Compound & Case & Theory & Remark & Shortest bond length Mo-Mo [Å] & Longest bond length Mo-Mo [Å] & Bond length Mo-I (to the adsorbate) [Å] \\
\hline
clean Mo(110) surface & surface Mo atom (bonded to 10 Mo, and to I of the adsorbate; level with the adsorbate-free surface's top heavy atom; one of 6 alike) beside intact adsorbed HfI4, areal coverage of 0.89 per square nanometer & r²SCAN+rVV10 & partly dissociated, with a bond stretched by over 18% & 2.65 & 3.17 & 2.92 \\